{"formula": "cesium hexabromotantalate(V)", "sg": "#12", "xc": "GGA-PBEsol", "B_0 [GPa]": 7}
{"formula": "MnFe4", "sg": "#12", "xc": "MACE-MPA-0 (machine-learned potential)", "B_0 [GPa]": 131}
{"formula": "NiAg7", "sg": "#225", "xc": "GGA-PBEsol", "B_0 [GPa]": 128}
{"formula": "Co3GaC", "sg": "#221", "xc": "HSE", "B_0 [GPa]": 266}